Calculated properties

| Compound | Symmetry | Theory | B_0 [GPa] |
|---|---|---|---|
| MgCdZnTeSe2 | Pm | DFT-PBEsol | 49 |
| Nb8Cu3Ag intermetallic | I4mm | DFT-PBEsol | 178 |
| lithium beryllium phosphide (LiBeP) | F-43m | DFT (LDA) | 84 |
| Mg4Cd3O7 | I4/mmm | DFT-PBEsol | 149 |
| Ir3PtAl4 intermetallic | P4/mmm | DFT-PBEsol | 232 |
| AgCu intermetallic | P4/mmm | DFT-PBEsol | 139 |
| MoPdGeSi | Pmn21 | DFT-PBEsol | 179 |
| TiPt5 intermetallic | Cmmm | DFT-PBEsol | 270 |